rev-vdW-DF2 gives EtOH adsorbed on bare θ-TaN(0001), ending in Ta (intact molecule, surface coverage 1.12 nm^-2) (remark: the surface is metastable, as it has a lower form; at best metastable, as a reacted form is lower in r2SCAN+rVV10) a shortest bond length between an O atom of the adsorbate and an Ta atom of the surface of 2.19 Å.